HgBr (I4/mmm, no. 139), keeping the HgCl lattice | rev-vdW-DF2 | hole mass (harmonic mean over directions) 0.530 m_e
BaAs (P-6m2, no. 187) | PET-MAD-S 1.6 (machine-learned potential) | formation energy -1.28 eV per atom
SrMg5P4 (P-3m1, no. 164) | DFT-HSE06 (remark: doubtful: it includes the strain energy of another functional's geometry) | formation energy -0.90 eV per atom
ZrRu5Si4 (P4/mmm, no. 123) | DFT (LDA) | formation energy -0.66 eV per atom
In5SbSe9 (P31m, no. 157) | r²SCAN+D3(BJ) | formation energy -0.62 eV per atom
Ru3Co5 (Cmmm, no. 65) | DFT-PBEsol | formation energy 0.15 eV per atom
IrAl2 (Fm-3m, no. 225), +2% strain applied along the [111] axis | SCAN | density of states within about 0.2 eV of the Fermi level 0.394 states/eV per atom | mean Fermi velocity 8.863 10⁵ m/s | energy relative to the unstrained cell 3.347 meV/atom | uniaxial stress, positive in tension 3.248 GPa
CsMnBr3 (P6_3/mmc, no. 194), (0001) in-plane biaxial strain of -1% | DFT-HSE06 (remark: not the ground state) | electron effective mass 1.07 electron masses
Ta3TiCr2Pt2 (I4mm, no. 107) | DFT-HSE06 | volume 15.3 Å³ per atom
C6H10N4O (P-1, no. 2), at 1 GPa | rVV10 | electron effective mass 2.84 electron masses
BiAsSe3 (P2_1/m, no. 11) | PET-MAD-S 1.6 (machine-learned potential) | formation energy -0.22 eV per atom
VMnAl2 (P4/mmm, no. 123), (001) in-plane biaxial strain of -1.5% | DFT-PBEsol | lattice constant a 2.651 Å | lattice constant c 7.585 Å | density 4.980 g/cm³ | mean distance to the nearest neighbour 2.611 Å | shortest distance from Mn to its first shell of neighbours 2.598 Å | longest distance from Mn to its first shell of neighbours 2.651 Å
Mn5B2 (C2/c, no. 15) | DFT-r2SCAN (remark: doubtful) | volume 10.7 Å³ per atom
Ga5As2Sb3 (I-4m2, no. 119), +0.8% strain applied along the [110] axis | GW (G0W0@r²SCAN) | calculated smallest direct gap 0.907 eV
C4H3N3 (Pc) | DD-r²SCANH | calculated band gap 7.27 eV
Zr3PdSi3 (C2/m, no. 12), (001) in-plane biaxial strain of +4.5% | N12 | density of states within about 0.4 eV of the Fermi level 0.494 states/eV per atom
TaZnAl2 (I4/mmm, no. 139) | WC | elastic Debye temperature 447.7 K
KTaO2 (P63/mmc) | DFT-PBEsol | shear modulus (Hill average) 103.2 GPa | Young's modulus (Hill average) 254.8 GPa | elastic constant C11 349.0 GPa | elastic constant C12 107.4 GPa | elastic constant C13 60.58 GPa
BaCaRu2O6 (Pmn2_1, no. 31) | DFT-r2SCAN | lattice constant a 7.849 Å | lattice constant b 5.584 Å | lattice constant c 5.555 Å | density 6.486 g/cm³ | mean distance to the nearest neighbour 2.088 Å | shortest distance from Ba to its first shell of neighbours 2.549 Å
LaRhSi2 (Cmcm, no. 63), +1% strain applied along the [010] axis | r²SCAN-L | density of states within about 0.2 eV of the Fermi level 0.539 states/eV per atom
Ag3AsS4 (Pmn2_1, no. 31) | DFT-r2SCAN | calculated smallest direct gap 0.866 eV
Fe2Sn (P-3m1, no. 164), ferromagnetic configuration | DFT-PBEsol | formation energy 0.12 eV per atom
ZrTa3Pt2Ge4 (Cm, no. 8), +0.5% strain applied along the [001] axis | HSE12+SOC | density of states within about 0.2 eV of the Fermi level 0.265 states/eV per atom
Mg2NbN3 (Cmce, no. 64) | DFT-r2SCAN | hole mass (harmonic mean over directions) 1.404 m_e